DFT results

ilmenite MgO3Ti by G₀W₀@r2SCAN -> theoretical spin-orbit-corrected G0W0 minimum direct gap 6.01 eV, theoretical difference between the direct and fundamental band gaps (G0W0+SOC) 0.02 eV
TiSn8GeO20 (Cmm2) by DFT-HSE06 -> E_f -1.82 eV per atom
Co4Ga11Zn (P2/m, No. 10) by DFT-r2SCAN -> modulus of rigidity 67 GPa, elastic modulus (E) 169 GPa
Co8TaTi3 (R3m, No. 160), (11-26) surface plane by DFT-r2SCAN -> γ_surf 2.58 J m-2
Bi2O6Te (Cmce, No. 64) by r2SCANh, of the electrons alone, at long wavelengths -> linear birefringence 0.099, optical refractive index 2.257
Mo2O6V (Pmn2_1, No. 31) by r2SCAN+U -> calculated density 5.69 g/cm3, E_compound − E_competing phases 11 meV per atom, electronic density of states at the Fermi level N(EF) 0.03 per eV per atom
Sr3GeO5 (I4/mcm), (100) surface by DFT-r2SCAN -> γ_surf 0.99 J m-2
NaNbS2 (P63/mmc) by DFT-r2SCAN -> E_f -1.44 eV per atom